Simulation summary

At the r2SCAN+rVV10 level, a substrate-free brookite-type TiO2 film ((111) orientation, 4 cation layers) (reference cell for hkl: 9.2 × 5.4 × 5.1 Å, adsorbate loading per face: 7 H2O per 74 Å²) (remark: not checked against measurements) shows an average nearest-neighbour bond length in cation plane 1 counted inwards from the surface (mean of upper and lower faces) of 1.938 angstrom and an average nearest-neighbour bond length in cation plane 2 counted inwards from the surface (mean of upper and lower faces) of 1.943 angstrom.